Simulation summary

| Compound | Case | Theory | Remark | per-cell reduction in infrared intensity IIR, from peak height as a single-line equivalent [km/mol] |
|---|---|---|---|---|
| SiO2(101) (α-cristobalite, 4.9 single silanols/nm²) | loss peak (mostly the symmetric C-H stretch of CH3 bonded to Si) in the infrared difference spectrum (after less before, reacting groups only, field normal to the surface, 20 cm-1 line width) of the step O-SiMe3* + SiCl4 → O-SiCl3* + SiMe3Cl (earlier: SiMe3(NMe2) binds at O-H and loses NMe2 as HNMe2), 1.6 nm² surface cell | r²SCAN+rVV10 | not checked against measurements; the product may have lower forms | 2.1 |